Calculated properties

[MS-PBEl] Hf2Zr2S3O3 in Cm (remark: doubtful: it includes the strain energy of another functional's geometry): energy of mixing from HfZrS3 and HfZrO3 in the C2/m structure = 61.54 meV/atom